First-principles data

Calculations on HgZnSe2 (#115) with r²SCAN yield a formation energy referenced to the F-43m phases of ZnSe and HgSe of 17.80 meV per atom.